Simulation summary

Crystal; Space group; Case; Functional; Result; measured
Nb2CoCu; I4/mmm; +1.5% uniaxial strain along [110]; HSE06; "density of states N(E) averaged over approximately EF ± 0.2 eV 0.710 states/eV per atom; total energy per atom referenced to zero strain 2.522 meV/atom; longitudinal stress in uniaxial tension (+) or compression (−) 3.728 GPa"; -
SrMg2Ag2; I4/mmm; -; rev-vdW-DF2; density of states N(E) averaged over approximately EF ± 0.2 eV 0.545 states/eV per atom; -
MnS2; P-3m1; -; vdW-DF-cx; "density of states N(E) averaged over approximately EF ± 0.2 eV 0.510 states/eV per atom; ⟨vF⟩ 2.685 10⁵ m/s; spin polarisation near the Fermi level -25.32 %; maximum site-projected spin moment 2.803 Bohr magnetons"; MnS2 (Pa-3): ordered moment 5 μB (for Mn, 4.2 K)
Ni3Cu2Ga; Cmmm; +2% uniaxial strain along [001]; LDA; density of states N(E) averaged over approximately EF ± 0.2 eV 0.592 states/eV per atom; -